Computed values

PBEsol gives rhombohedral BiNbLi2O6 (R3, rhombohedral) (R3 ordering, 46% unlike pairs) a unit cell dimension a of 5.346 angstrom, a unit-cell edge length c of 14.29 angstrom, a density of 5.800 g/cc and a mean nearest-neighbor separation of 2.015 angstrom. PBE predicts that rhombohedral LiAg3Cl2Br2 (R-3m, rhombohedral) (external pressure of 1 GPa) has a unit cell dimension a of 3.924 angstrom, a unit-cell edge length c of 39.30 angstrom, a density of 5.336 g/cc, a mean nearest-neighbor separation of 2.770 angstrom and a mean bond length between the Li site and its 6 nearest neighbours of 2.651 angstrom. PBE gives orthorhombic NiPdSi2 (Pmn2_1, orthorhombic) a unit cell dimension a of 3.407 angstrom, a lattice parameter b of 5.436 angstrom, a unit-cell edge length c of 5.921 angstrom, a density of 6.701 g/cc and a mean nearest-neighbor separation of 2.357 angstrom. PBEsol predicts that hexagonal HfN (P6_3mc, hexagonal) has a unit cell dimension a of 3.466 angstrom, a unit-cell edge length c of 5.588 angstrom, a density of 11.00 g/cc and a mean nearest-neighbor separation of 2.109 angstrom. As measured, HfN (cubic, Fm-3m) has a density of 13.94 g/cm³ (theoretical (X-ray) density).